Relaxed structures from a DFT study of interstitial F at the coincidence interface of Pnma NiSi(010) with Ta-terminated WC-type TaN(0001)

They can include metastable forms and reference structures, such as a clean host or a free molecule. Learned potentials proposed many of the starting structures, and made any amorphous part.

A periodic cell (FN57Ni72Si72Ta76), relaxed in r2SCAN with the first 58 atoms held:
278
Lattice="5.1101 5.5699 0 -15.3303 11.1397 0 -0.7997 1.3897 23.2833" pbc="T T T"
Ni -5.706 10.782 0.133
Si 3.203 4.311 0.188
Ni 1.537 6.147 0.25
Si -11.714 9.911 0.244
Ni -13.407 11.469 0.21
Si -9.02 13.521 0.212
Ni -1.057 0.913 0.331
Si 0.641 2.353 0.281
Si -1.726 4.547 0.31
Si -9.802 7.371 0.289
Si -7.123 8.72 0.261
Ni -8.191 11.133 0.304
Ni -10.764 12.067 0.304
Ni -5.947 6.6 0.428
Ni -0.877 6.773 0.406
Si -4.217 8.342 0.368
Si -1.801 9.191 0.352
Ni -3.2 11.145 0.428
Ni -3.438 6.082 0.469
Si 0.846 8.458 0.471
N -1.903 2.437 19.924
N 2.139 5.364 19.903
N 0.242 7.666 19.917
N -12.416 11.509 19.925
N -9.488 11.824 19.906
N -6.497 12.125 19.926
N -14.309 13.854 19.919
N -11.359 14.149 19.904
N -8.415 14.457 19.9
N -10.294 16.795 19.917
N -3.801 4.75 19.964
N -0.84 5.051 19.951
N -5.695 7.109 19.98
N -2.747 7.384 19.996
N -10.554 9.184 19.959
N -7.588 9.476 19.951
N -4.634 9.766 19.971
N -1.7 10.045 20.001
N -3.565 12.411 19.983
Ta 1.862 7.042 21.324
Ta -7.904 11.197 21.326
Ta -9.766 13.466 21.331
Ta -0.34 1.745 21.382
Ta 0.819 4.392 21.363
Ta -4.139 6.348 21.449
Ta -1.116 6.737 21.421
Ta -5.986 8.781 21.414
Ta -0.087 9.301 21.376
Ta -4.951 11.445 21.409
Ta -12.706 13.131 21.354
Ta -6.839 13.784 21.362
Ta -11.604 15.769 21.408
Ta -8.736 16.132 21.385
Ta -2.147 4.115 21.474
Ta -7.13 6.185 21.466
Ta -8.928 8.512 21.467
Ta -3.072 9.076 21.471
Ta -10.824 10.837 21.452
Ni -10.797 14.22 1.737
Si -9.954 16.37 1.745
Si -7.1 12.448 1.791
Si -12.504 12.718 1.821
Ni -0.771 3.154 1.948
Ni 1.777 3.718 1.885
Si 0.143 5.348 1.931
Si 2.622 7.227 1.944
Si -9.836 10.745 1.905
Ni -8.212 14.828 1.852
Ni -10.754 8.618 1.964
Ni -3.242 3.904 2.142
Si -4.969 5.388 2.104
Si -7.443 6.957 2.122
Ni -5.739 8.597 2.123
Si -2.343 7.155 2.157
Ni -0.645 8.703 2.223
Ni -8.209 9.205 2.194
Si -4.832 10.78 2.178
Ni -3.172 9.302 2.255
Ni -0.758 0.94 3.443
Si 3.482 4.312 3.439
Si 0.929 2.444 3.543
Ni -13.487 11.396 3.492
Ni -10.891 12.095 3.468
Si -9.199 13.583 3.472
Ni 1.803 5.877 3.603
Si -11.769 9.905 3.55
Ni -8.324 11.405 3.604
Si -1.579 4.427 3.699
Si -9.266 7.971 3.715
Ni -3.298 5.894 3.811
Ni -0.715 6.579 3.761
Si 0.97 8.096 3.785
Si -6.667 9.847 3.795
Ni -5.825 12.053 3.755
Ni -5.853 6.542 3.878
Si -4.191 8.06 3.857
Si -1.577 9.938 3.868
Ni -3.292 11.382 3.853
Si -12.516 12.694 5.113
Ni -10.841 14.187 5.124
Si -10.007 16.354 5.098
Ni -0.601 3.099 5.242
Ni 1.937 3.728 5.216
Si 2.844 7.152 5.228
Si -9.982 10.819 5.193
Ni -8.293 14.865 5.164
Ni -10.87 8.623 5.295
Ni -8.323 9.285 5.349
Si -7.453 12.692 5.282
Ni -3.141 3.791 5.41
Si 0.319 5.304 5.36
Si -4.867 5.273 5.506
Si -7.46 7.107 5.508
Si -2.29 7.157 5.454
Ni -0.608 8.671 5.49
Ni -3.201 9.302 5.525
Si -4.913 10.785 5.468
Ni -5.768 8.619 5.552
Ni -13.47 11.399 6.724
Ni -0.661 0.923 6.779
Ni -10.952 12.098 6.843
Si -9.275 13.639 6.845
Si -11.807 15.388 6.846
Si 0.927 2.494 6.92
Ni 1.963 5.92 6.948
Si -11.781 9.898 6.91
Ni -8.457 11.424 6.916
Si -1.422 4.429 6.98
Si -9.351 8.009 7.017
Ni -3.213 5.855 7.086
Ni -0.599 6.591 7.065
Si 1.063 8.114 7.108
Si -6.825 9.884 7.145
Ni -3.327 11.373 7.144
Ni -5.92 12.088 7.054
Ni -5.85 6.524 7.184
Si -4.15 8.035 7.225
Si -1.609 9.89 7.214
Si -9.823 16.488 8.417
Si -2.009 1.828 8.493
Si -12.506 12.572 8.494
Ni -10.788 14.175 8.534
Ni -8.269 14.917 8.489
Ni 1.974 3.539 8.58
Si -10.011 10.893 8.573
Si -7.608 12.713 8.604
Ni -0.422 3.456 8.746
Ni -2.984 3.855 8.664
Si -2.212 7.051 8.724
Ni -10.978 8.639 8.714
Ni -8.447 9.198 8.668
Si -4.971 10.885 8.748
Si -4.824 5.255 8.807
Si 0.649 5.515 8.803
Si -7.531 7.093 8.827
Ni -5.851 8.627 8.805
Ni -0.521 8.643 8.784
Ni -3.242 9.291 8.896
Ni 3.366 5.301 9.008
Ni -13.561 11.465 10.176
Ni -11.073 12.115 10.331
Ni -5.893 6.518 10.445
Si 0.929 2.557 10.491
Ni -3.243 5.615 10.468
Ni 0.037 6.907 10.542
Si -9.779 7.691 10.496
Si -11.981 9.885 10.498
Ni -6.468 11.955 10.503
Si -11.841 14.382 10.511
Si -9.28 14.682 10.476
Si -3.796 3.199 10.647
Si -1.077 4.892 10.559
Si -4.294 7.958 10.589
Si -7.314 9.693 10.608
Si -1.534 9.985 10.589
Ni -3.237 11.521 10.574
Si -8.768 12.171 10.634
Ni -1.58 2.567 10.684
Ni -9.677 9.964 10.681
Si -10.667 17.157 10.656
Ni -2.128 7.848 10.785
Ni -5.064 9.983 10.76
F 2.032 5.356 11.53
Ta -12.744 13.163 12.64
Ta 1.773 7.048 12.738
Ta -0.115 9.332 12.733
Ta -13.817 10.535 12.699
Ta -9.773 13.484 12.698
Ta -6.732 13.8 12.651
Ta -0.366 1.756 12.822
Ta -2.293 4.099 12.782
Ta 0.632 4.358 12.756
Ta -7.042 6.112 12.784
Ta -4.112 6.444 12.785
Ta -1.2 6.66 12.79
Ta -8.827 8.508 12.772
Ta -5.974 8.753 12.774
Ta -3.086 9.161 12.758
Ta -10.812 10.896 12.761
Ta -7.841 11.156 12.784
Ta -4.915 11.487 12.771
Ta -11.658 15.814 12.764
N -1.98 2.416 14.21
N 0.992 2.732 14.207
N -3.863 4.771 14.23
N -0.892 5.037 14.229
N 2.062 5.352 14.176
N -8.644 6.833 14.237
N -5.696 7.111 14.246
N -2.775 7.425 14.224
N 0.19 7.679 14.194
N -10.52 9.187 14.173
N -7.547 9.473 14.238
N -4.651 9.778 14.223
N -1.693 10.049 14.234
N -12.438 11.511 14.169
N -9.45 11.82 14.203
N -6.486 12.126 14.206
N -11.376 14.153 14.154
N -8.379 14.456 14.152
N -10.286 16.779 14.202
Ta -0.346 1.736 15.641
Ta 0.727 4.375 15.624
Ta -1.159 6.721 15.648
Ta 1.799 7.014 15.625
Ta -8.93 8.496 15.644
Ta -0.081 9.358 15.643
Ta -10.819 10.839 15.616
Ta -7.852 11.14 15.635
Ta -4.898 11.431 15.65
Ta -12.711 13.174 15.595
Ta -9.742 13.475 15.599
Ta -6.777 13.778 15.598
Ta -11.638 15.808 15.613
Ta -8.671 16.109 15.603
Ta -2.239 4.08 15.652
Ta -7.059 6.145 15.668
Ta -4.109 6.432 15.662
Ta -5.979 8.786 15.66
Ta -3.032 9.074 15.658
N -12.431 11.516 17.046
N -11.358 14.15 17.039
N -8.393 14.454 17.039
N -1.948 2.426 17.071
N -3.835 4.765 17.095
N -0.875 5.06 17.083
N 2.089 5.352 17.052
N -5.708 7.117 17.11
N -2.758 7.409 17.104
N 0.198 7.701 17.079
N -10.547 9.181 17.064
N -7.586 9.471 17.086
N -4.629 9.761 17.1
N -1.679 10.047 17.108
N -9.472 11.815 17.054
N -6.507 12.119 17.067
N -3.551 12.406 17.101
N -14.313 13.859 17.056
N -10.28 16.785 17.056
Ta -0.33 1.744 18.503
Ta -2.212 4.085 18.539
Ta 0.749 4.378 18.506
Ta -1.141 6.718 18.535
Ta 1.826 7.017 18.495
Ta -8.937 8.497 18.54
Ta -5.98 8.781 18.544
Ta -0.065 9.356 18.532
Ta -10.824 10.834 18.514
Ta -7.862 11.133 18.501
Ta -4.902 11.426 18.535
Ta -12.705 13.175 18.487
Ta -9.749 13.475 18.477
Ta -6.786 13.777 18.502
Ta -11.628 15.813 18.496
Ta -8.669 16.109 18.495
Ta -7.058 6.141 18.561
Ta -4.099 6.425 18.556
Ta -3.023 9.067 18.561

A periodic cell (N57Ni72Si72Ta76), relaxed in r2SCAN with the first 58 atoms held:
277
Lattice="5.1101 5.5699 0 -15.3303 11.1397 0 -0.7997 1.3897 23.2833" pbc="T T T"
Ni -5.706 10.782 0.133
Si 3.203 4.311 0.188
Ni 1.537 6.147 0.25
Si -11.714 9.911 0.244
Ni -13.407 11.469 0.21
Si -9.02 13.521 0.212
Ni -1.057 0.913 0.331
Si 0.641 2.353 0.281
Si -1.726 4.547 0.31
Si -9.802 7.371 0.289
Si -7.123 8.72 0.261
Ni -8.191 11.133 0.304
Ni -10.764 12.067 0.304
Ni -5.947 6.6 0.428
Ni -0.877 6.773 0.406
Si -4.217 8.342 0.368
Si -1.801 9.191 0.352
Ni -3.2 11.145 0.428
Ni -3.438 6.082 0.469
Si 0.846 8.458 0.471
N -1.903 2.437 19.924
N 2.139 5.364 19.903
N 0.242 7.666 19.917
N -12.416 11.509 19.925
N -9.488 11.824 19.906
N -6.497 12.125 19.926
N -14.309 13.854 19.919
N -11.359 14.149 19.904
N -8.415 14.457 19.9
N -10.294 16.795 19.917
N -3.801 4.75 19.964
N -0.84 5.051 19.951
N -5.695 7.109 19.98
N -2.747 7.384 19.996
N -10.554 9.184 19.959
N -7.588 9.476 19.951
N -4.634 9.766 19.971
N -1.7 10.045 20.001
N -3.565 12.411 19.983
Ta 1.862 7.042 21.324
Ta -7.904 11.197 21.326
Ta -9.766 13.466 21.331
Ta -0.34 1.745 21.382
Ta 0.819 4.392 21.363
Ta -4.139 6.348 21.449
Ta -1.116 6.737 21.421
Ta -5.986 8.781 21.414
Ta -0.087 9.301 21.376
Ta -4.951 11.445 21.409
Ta -12.706 13.131 21.354
Ta -6.839 13.784 21.362
Ta -11.604 15.769 21.408
Ta -8.736 16.132 21.385
Ta -2.147 4.115 21.474
Ta -7.13 6.185 21.466
Ta -8.928 8.512 21.467
Ta -3.072 9.076 21.471
Ta -10.824 10.837 21.452
Ni -10.803 14.213 1.736
Si -9.958 16.359 1.737
Si -7.137 12.456 1.815
Si -12.508 12.708 1.826
Ni -0.778 3.151 1.948
Ni 1.772 3.71 1.884
Si 0.138 5.344 1.925
Si 2.616 7.229 1.941
Si -9.844 10.743 1.912
Ni -8.217 14.817 1.859
Ni -10.765 8.614 1.968
Ni -3.253 3.91 2.137
Si -4.98 5.396 2.107
Si -7.455 6.956 2.125
Ni -5.752 8.606 2.126
Si -2.357 7.166 2.152
Ni -0.656 8.711 2.222
Ni -8.223 9.199 2.197
Si -4.848 10.791 2.186
Ni -3.189 9.312 2.256
Ni -0.77 0.928 3.431
Si 3.467 4.301 3.436
Si 0.92 2.424 3.531
Ni -13.5 11.378 3.49
Ni -10.908 12.081 3.481
Si -9.216 13.576 3.485
Ni 1.788 5.872 3.59
Si -11.783 9.889 3.567
Ni -8.348 11.398 3.628
Si -1.597 4.437 3.687
Ni -0.732 6.585 3.749
Si -9.291 7.981 3.732
Ni -3.315 5.905 3.805
Si 0.952 8.098 3.774
Si -6.689 9.845 3.808
Ni -5.848 12.056 3.768
Ni -5.871 6.554 3.883
Si -4.209 8.073 3.864
Si -1.597 9.949 3.865
Ni -3.313 11.39 3.865
Si -12.547 12.669 5.128
Ni -10.87 14.166 5.123
Si -10.025 16.335 5.09
Ni -0.621 3.093 5.215
Ni 1.91 3.709 5.198
Si 2.823 7.161 5.197
Si -10.017 10.818 5.223
Ni -8.318 14.851 5.189
Si 0.293 5.296 5.337
Ni -10.9 8.62 5.326
Si -7.481 12.684 5.312
Ni -3.162 3.798 5.396
Si -2.303 7.165 5.447
Ni -8.352 9.285 5.378
Si -4.887 5.279 5.503
Si -7.48 7.11 5.524
Ni -0.624 8.68 5.48
Ni -3.217 9.31 5.534
Si -4.936 10.797 5.491
Ni -5.791 8.627 5.567
Ni -0.701 0.903 6.746
Ni -13.515 11.389 6.753
Si -11.84 15.378 6.818
Si 0.868 2.481 6.903
Si -1.449 4.431 6.949
Ni 1.921 5.927 6.88
Ni -8.501 11.423 6.945
Ni -11.003 12.094 6.877
Si -9.338 13.646 6.88
Si -9.385 8.005 7.049
Si -11.829 9.883 6.952
Ni -3.23 5.859 7.071
Ni -0.611 6.583 7.051
Si 1.05 8.108 7.089
Ni -5.958 12.091 7.094
Ni -5.864 6.517 7.195
Si -4.171 8.04 7.228
Si -6.856 9.888 7.169
Si -1.607 9.869 7.235
Ni -3.334 11.368 7.161
Si -9.907 16.499 8.438
Si -1.975 1.881 8.466
Ni 1.923 3.529 8.535
Si -12.576 12.564 8.532
Ni -8.344 14.926 8.529
Ni -3.008 3.86 8.647
Si -10.06 10.899 8.612
Si -7.672 12.722 8.631
Ni -10.874 14.204 8.591
Si -2.239 7.072 8.692
Ni -8.483 9.199 8.693
Ni -0.452 3.542 8.759
Si -4.836 5.245 8.808
Si 0.701 5.557 8.82
Si -7.54 7.1 8.837
Ni -11.045 8.637 8.782
Ni -5.859 8.628 8.813
Ni -0.479 8.585 8.817
Si -4.978 10.879 8.758
Ni 3.241 5.346 8.914
Ni -3.235 9.285 8.902
Ni -13.7 11.478 10.211
Si 0.881 2.53 10.447
Ni -3.242 5.645 10.439
Ni -5.879 6.528 10.447
Ni -11.147 12.157 10.357
Si -9.777 7.663 10.502
Si -12.062 9.947 10.521
Ni -6.499 11.96 10.511
Si -12.077 14.635 10.508
Si -9.445 14.703 10.496
Si -1.078 4.952 10.57
Si -4.242 7.949 10.589
Si -7.331 9.698 10.614
Si -1.498 9.98 10.6
Ni -3.223 11.495 10.568
Si -8.835 12.161 10.646
Ni -1.561 2.645 10.69
Si -3.801 3.223 10.654
Si 4.398 6.025 10.658
Ni 0.245 6.796 10.671
Ni -9.741 9.937 10.702
Ni -2.031 7.817 10.768
Ni -5.065 9.969 10.762
Ta -12.738 13.196 12.633
Ta 0.717 4.41 12.688
Ta 1.821 6.994 12.71
Ta -3.068 9.153 12.749
Ta -0.103 9.319 12.746
Ta -13.793 10.527 12.701
Ta -9.753 13.478 12.727
Ta -6.709 13.804 12.655
Ta -0.334 1.76 12.805
Ta -2.289 4.105 12.775
Ta -7.029 6.108 12.783
Ta -4.102 6.435 12.782
Ta -1.183 6.653 12.808
Ta -8.823 8.509 12.775
Ta -5.966 8.749 12.771
Ta -10.805 10.912 12.771
Ta -7.832 11.162 12.784
Ta -4.901 11.481 12.77
Ta -11.658 15.829 12.775
N -1.942 2.42 14.203
N 1.025 2.735 14.192
N -3.85 4.764 14.232
N -0.867 5.039 14.221
N 2.083 5.361 14.189
N -8.635 6.831 14.236
N -5.686 7.107 14.244
N -2.763 7.42 14.222
N 0.206 7.67 14.199
N -10.508 9.187 14.178
N -7.537 9.473 14.237
N -4.639 9.774 14.219
N -1.683 10.046 14.236
N -12.426 11.514 14.166
N -9.437 11.817 14.214
N -6.476 12.128 14.202
N -11.361 14.145 14.172
N -8.36 14.457 14.162
N -10.267 16.792 14.207
Ta -0.327 1.741 15.63
Ta -2.221 4.078 15.642
Ta 0.745 4.377 15.609
Ta -1.145 6.718 15.65
Ta 1.817 7.015 15.617
Ta -8.92 8.495 15.645
Ta -0.068 9.354 15.643
Ta -10.809 10.838 15.621
Ta -7.842 11.139 15.636
Ta -4.889 11.428 15.648
Ta -12.698 13.176 15.594
Ta -9.732 13.477 15.607
Ta -6.767 13.778 15.601
Ta -11.626 15.812 15.618
Ta -8.659 16.112 15.604
Ta -7.05 6.141 15.667
Ta -4.098 6.428 15.661
Ta -5.969 8.784 15.658
Ta -3.023 9.071 15.655
N -12.423 11.517 17.049
N -11.35 14.152 17.042
N -8.385 14.455 17.043
N -1.937 2.427 17.067
N -3.826 4.764 17.094
N -0.863 5.058 17.08
N 2.097 5.353 17.052
N -5.702 7.114 17.109
N -2.752 7.407 17.105
N 0.209 7.699 17.078
N -10.54 9.18 17.066
N -7.579 9.47 17.087
N -4.622 9.759 17.099
N -1.673 10.044 17.108
N -9.464 11.814 17.058
N -6.5 12.117 17.068
N -3.545 12.404 17.101
N -14.304 13.863 17.052
N -10.27 16.789 17.056
Ta -0.325 1.745 18.5
Ta -2.207 4.085 18.535
Ta 0.754 4.379 18.502
Ta -1.136 6.717 18.533
Ta 1.831 7.017 18.492
Ta -8.933 8.496 18.54
Ta -5.976 8.78 18.543
Ta -0.06 9.355 18.531
Ta -10.82 10.834 18.515
Ta -7.858 11.132 18.502
Ta -4.899 11.425 18.534
Ta -12.701 13.176 18.486
Ta -9.745 13.476 18.48
Ta -6.782 13.776 18.503
Ta -11.624 15.815 18.496
Ta -8.665 16.111 18.495
Ta -7.054 6.139 18.561
Ta -4.094 6.424 18.555
Ta -3.019 9.066 18.561

A slab (FN57Ni72Si72Ta76), relaxed in r2SCAN with the first 58 atoms held:
278
Lattice="5.1101 5.5699 0 -15.3303 11.1397 0 0 0 34.4" pbc="T T F"
N -0.074 0.085 13.691
N -1.903 2.437 13.698
N 1.021 2.714 13.693
N -3.801 4.75 13.738
N -0.84 5.051 13.725
N 2.139 5.364 13.677
N 0.242 7.666 13.691
N -10.554 9.184 13.733
N -7.588 9.476 13.725
N -4.634 9.766 13.745
N -12.416 11.509 13.699
N -9.488 11.824 13.68
N -6.497 12.125 13.7
N -11.359 14.149 13.678
N -8.415 14.457 13.674
N -8.675 6.841 13.757
N -5.695 7.109 13.754
N -2.747 7.384 13.77
N -1.7 10.045 13.775
Ta 0.819 4.392 15.137
Ta 1.862 7.042 15.098
Ta -7.904 11.197 15.1
Ta -12.706 13.131 15.128
Ta -9.766 13.466 15.105
Ta -6.839 13.784 15.136
Ta -0.34 1.745 15.156
Ta -2.147 4.115 15.248
Ta 3.726 4.629 15.182
Ta -7.13 6.185 15.24
Ta -4.139 6.348 15.224
Ta -1.116 6.737 15.195
Ta -8.928 8.512 15.241
Ta -5.986 8.781 15.188
Ta -3.072 9.076 15.245
Ta -0.087 9.301 15.15
Ta -13.846 10.562 15.159
Ta -10.824 10.837 15.226
Ta -4.951 11.445 15.183
Si 2.403 5.701 17.246
Ni -6.505 12.171 17.19
Ni 1.123 1.718 17.268
Si -0.159 3.743 17.339
Ni 0.737 7.537 17.307
Si -10.601 8.76 17.346
Si -7.922 10.109 17.319
Si -12.514 11.301 17.301
Si -9.82 14.911 17.269
Ni -1.857 2.303 17.388
Si -2.525 5.937 17.367
Si -5.017 9.732 17.426
Si -2.6 10.581 17.409
Ni -8.991 12.522 17.361
Ni -11.563 13.456 17.361
Si -5.064 4.278 17.529
Ni -9.11 6.964 17.486
Ni -4.237 7.472 17.526
Ni -6.747 7.99 17.485
Ni -1.676 8.162 17.463
F -5.658 7.099 5.194
Ta -0.314 1.744 6.504
Ta -5.157 3.761 6.54
Ta -2.206 4.09 6.525
Ta 0.758 4.381 6.508
Ta 3.72 4.674 6.502
Ta -7.079 6.116 6.546
Ta -4.056 6.416 6.536
Ta -1.137 6.721 6.533
Ta 1.835 7.017 6.512
Ta -8.94 8.493 6.529
Ta -5.969 8.817 6.54
Ta -13.759 10.537 6.503
Ta -10.799 10.83 6.51
Ta -7.83 11.112 6.522
Ta -4.877 11.408 6.543
Ta -12.684 13.175 6.502
Ta -9.72 13.467 6.5
Ta -6.766 13.757 6.514
Ta -2.984 9.087 6.555
N -0.048 0.084 7.97
N -1.933 2.429 7.981
N 1.027 2.723 7.973
N -3.812 4.773 7.998
N -0.861 5.067 7.992
N 2.101 5.36 7.976
N -8.653 6.816 8.003
N -5.699 7.114 7.981
N -2.739 7.398 8.004
N 0.214 7.707 7.996
N -10.53 9.167 7.986
N -7.573 9.465 7.994
N -4.631 9.758 8.008
N -1.681 10.047 8.011
N -12.417 11.514 7.972
N -9.46 11.807 7.976
N -6.501 12.101 7.991
N -11.343 14.154 7.968
N -8.381 14.446 7.974
Ta -0.329 1.746 9.381
Ta -5.176 3.798 9.415
Ta -2.212 4.09 9.404
Ta 0.746 4.384 9.386
Ta 3.706 4.677 9.377
Ta -7.056 6.138 9.424
Ta -4.097 6.43 9.42
Ta -1.139 6.726 9.412
Ta 1.822 7.023 9.389
Ta -8.931 8.484 9.408
Ta -5.978 8.776 9.417
Ta -3.027 9.068 9.43
Ta -13.776 10.54 9.379
Ta -10.816 10.832 9.388
Ta -7.858 11.126 9.397
Ta -4.903 11.417 9.419
Ta -12.7 13.178 9.377
Ta -9.742 13.471 9.377
Ta -6.781 13.765 9.392
N -0.054 0.084 10.825
N -1.933 2.432 10.836
N 1.022 2.723 10.826
N 2.1 5.359 10.826
N 0.21 7.704 10.849
N -10.542 9.173 10.844
N -12.425 11.514 10.829
N -9.471 11.807 10.831
N -6.508 12.106 10.844
N -11.351 14.156 10.821
N -8.392 14.451 10.825
N -3.822 4.771 10.865
N -0.863 5.066 10.851
N -8.659 6.827 10.87
N -5.706 7.113 10.872
N -2.75 7.407 10.875
N -7.586 9.46 10.855
N -4.629 9.753 10.872
N -1.675 10.048 10.878
Ta -0.326 1.746 12.269
Ta -5.169 3.787 12.303
Ta -2.206 4.087 12.305
Ta 0.755 4.381 12.274
Ta 3.706 4.677 12.267
Ta -7.055 6.138 12.33
Ta -4.094 6.425 12.325
Ta -1.136 6.72 12.304
Ta 1.833 7.02 12.265
Ta -8.935 8.492 12.311
Ta -5.978 8.776 12.312
Ta -3.019 9.065 12.332
Ta -13.777 10.54 12.27
Ta -10.822 10.831 12.289
Ta -7.861 11.127 12.273
Ta -4.901 11.421 12.306
Ta -12.702 13.177 12.262
Ta -9.748 13.474 12.254
Ta -6.784 13.772 12.279
Si -0.546 1.053 18.804
Ni 3.729 4.473 18.803
Si 2.021 2.975 18.876
Ni -14.126 10.655 18.91
Si -7.92 13.856 18.859
Si -3.301 3.028 19.013
Ni -1.588 4.532 19.007
Ni 0.965 5.109 18.955
Si -0.669 6.733 18.993
Ni -11.551 10.014 19.03
Si -10.634 12.146 18.974
Ni -4.058 5.279 19.215
Si -5.769 6.775 19.165
Si -8.232 8.349 19.191
Si -3.162 8.529 19.224
Ni -6.533 10.001 19.184
Si -5.616 12.188 19.241
Ni -1.457 10.082 19.287
Ni -8.999 10.61 19.261
Ni -3.973 10.688 19.326
Ni 1.033 1.655 20.542
Ni -1.579 2.325 20.521
Si 2.676 5.7 20.507
Ni -11.698 13.506 20.532
Si -10.002 14.999 20.546
Si 0.104 3.826 20.599
Si -12.574 11.315 20.608
Ni 0.978 7.246 20.679
Ni -9.123 12.82 20.677
Si -4.971 3.885 20.85
Si -2.412 5.777 20.779
Ni -1.549 7.941 20.825
Si -10.058 9.379 20.779
Si -7.452 11.271 20.847
Ni -6.623 13.47 20.818
Si -7.488 5.744 20.945
Ni -9.189 7.217 20.938
Ni -4.113 7.263 20.902
Si -4.988 9.442 20.925
Ni -6.649 7.918 20.951
Si -0.589 1.066 22.187
Si 1.998 2.924 22.197
Ni 3.67 4.451 22.186
Ni -14.213 10.729 22.246
Si -3.12 2.923 22.323
Ni -1.439 4.438 22.332
Ni 1.105 5.109 22.256
Si -10.791 12.26 22.275
Si -8.254 14.131 22.344
Si -0.567 6.632 22.41
Ni -11.67 10.058 22.357
Ni -9.12 10.722 22.394
Ni -3.991 5.127 22.499
Si -3.117 8.515 22.548
Si -5.7 12.203 22.534
Si -5.68 6.641 22.6
Si -8.234 8.533 22.57
Ni -6.549 10.028 22.598
Ni -1.432 10.022 22.583
Ni -3.999 10.691 22.605
Ni 1.026 1.675 23.887
Ni -1.503 2.308 23.89
Si 0.181 3.823 23.939
Si 2.703 5.633 23.913
Ni -11.783 13.532 23.911
Si -10.101 15.067 23.926
Ni 1.069 7.191 24.001
Si -12.59 11.349 23.98
Ni -9.23 12.887 23.986
Si -2.352 5.704 24.092
Si -10.137 9.485 24.069
Ni -6.688 13.546 24.102
Si -4.892 3.84 24.197
Ni -9.222 7.246 24.185
Ni -4.035 7.217 24.21
Ni -1.464 7.893 24.156
Si -7.582 11.354 24.151
Si -7.512 5.698 24.306
Ni -6.64 7.89 24.287
Si -4.967 9.418 24.289
Si -0.645 0.996 25.483
Ni -14.199 10.767 25.535
Si -2.932 2.83 25.613
Ni -1.323 4.433 25.622
Ni 3.616 4.398 25.591
Ni 1.157 4.994 25.604
Ni -9.203 10.77 25.677
Si -10.744 12.467 25.654
Si -8.307 14.217 25.67
Si 1.926 2.755 25.762
Si -0.411 6.576 25.777
Si -3.035 8.552 25.802
Si -8.374 8.661 25.771
Ni -6.644 10.092 25.816
Ni -11.711 10.204 25.776
Si -5.789 12.26 25.79
Ni -3.885 5.028 25.901
Si -5.599 6.546 25.908
Ni -1.306 9.986 25.949
Ni -4.065 10.742 25.917
Ni 1.418 7.015 27.228
Ni -6.76 7.957 27.162
Ni 0.697 1.36 27.285
Ni -3.977 7.241 27.307
Ni -9.336 7.403 27.313
Ni -1.384 7.793 27.343
Si -12.572 11.655 27.346
Ni -6.87 13.568 27.314
Ni -11.613 13.803 27.341
Si 0.045 3.614 27.408
Si -2.24 5.767 27.447
Si -4.711 3.519 27.49
Si -7.579 5.973 27.518
Si -10.197 9.461 27.486
Si -10.338 15.857 27.499
Si 2.305 4.773 27.626
Si -5.083 9.262 27.584
Si -8.014 11.503 27.574
Ni -2.403 3.574 27.72
Si -1.512 1.453 27.847
Ni -10.302 11.678 27.761
Ni -2.949 9.49 27.899
Ni -5.869 11.28 27.867
Si -9.239 13.709 27.886
